Crystal, Space group, Case, Theory, Remark, Result
α-AlF3(01-12) with one added AlF3 unit, -, "added Al atom (originally bonded to 5 F) carrying 1 hfac (the surface has 1 F fewer), 1.92 nm² cell", r2SCAN+rVV10, a state may be metastable, Bader atomic charge of Al 2.62 e; total ligand charge by Bader partitioning -0.86 e; outward movement of the Al atom 0.55 angstrom; d_min(Al–surface) 1.73 angstrom; remaining back-bond count of the Al atom to the surface 2
ordered Hf0.5Zr0.5O2, "P2_1, no. 4", "Al_{Hf} defect, alloy with ordered site occupancies", r2SCAN, -, aluminum Bader net charge at a total defect charge of +1 2.60 e; aluminum Bader net charge at a total defect charge of -1 2.59 e
"fluorinated alpha-Al2O3(0001), 15.3 F/nm²", -, "top Al atom (originally bonded to 3 O and 3 F) carrying 1 dmae (the surface has 1 F fewer; dmae = 2-dimethylaminoethoxide), 1.37 nm² surface cell", r2SCAN+rVV10, -, Bader atomic charge of Al 2.62 e; total ligand charge by Bader partitioning -0.81 e; outward movement of the Al atom 0.07 angstrom; d_min(Al–surface) 1.76 angstrom; remaining back-bond count of the Al atom to the surface 5
hexagonal molybdenum(IV) telluride, -, Al_{i} defect, r2SCAN+rVV10, -, aluminum Bader net charge at a total defect charge of +2 1.67 e; aluminum Bader net charge at a total defect charge of +1 1.45 e
non-crystalline AlOF, -, "top Al atom (originally bonded to 4 F and 2 O) carrying 2 PMe3, on a reconstructed surface, cell area 1.39 nm²", r2SCAN+rVV10, a state may be metastable; one site of one small amorphous model, Bader atomic charge of Al 2.52 e; total ligand charge by Bader partitioning 0.19 e; outward movement of the Al atom 1.78 angstrom; d_min(Al–surface) 1.82 angstrom; remaining back-bond count of the Al atom to the surface 4
Al on W's site in a stack of monoclinic HfO2(010) between W(110) electrodes with 5.6 more O per nm², -, "interface 1, electrode-side interfacial plane, coordination 1 O + 10 W, 9.4×10^13 cm^-2", LAK, one site in one model, "qB(Al), the net Bader charge 1.58 e"
wurtzite cadmium(II) sulfide, "P6_3mc, no. 186", Al_{i} defect, r2SCAN+rVV10, the guest may have taken a host atom's site, aluminum Bader net charge at a total defect charge of +3 2.36 e; aluminum Bader net charge at a total defect charge of +2 2.35 e; aluminum Bader net charge at a total defect charge of +1 2.32 e
rhombohedral barium titanium oxide, -, Al_{Ti} defect, r2SCAN, -, aluminum Bader net charge at a total defect charge of +1 2.59 e; aluminum Bader net charge at a total defect charge of -1 2.59 e
anatase titania, -, Al_{i} defect, r2SCAN, -, aluminum Bader net charge at a total defect charge of +3 2.58 e
hexagonal cadmium(II) selenide, -, Al_{Cd} defect, r2SCAN+rVV10, -, aluminum Bader net charge at a total defect charge of +1 2.24 e
diamond-cubic germanium, "Fd-3m, no. 227", Al_{Ge} defect, r2SCAN, -, aluminum Bader net charge at a total defect charge of -1 1.95 e
4H-carborundum, -, "Al_{Si} defect, substitutional site 2b, coordination number 4 with C ligands, mean bond length at the site 1.89 Å", r2SCAN, -, aluminum Bader net charge at a total defect charge of -1 2.40 e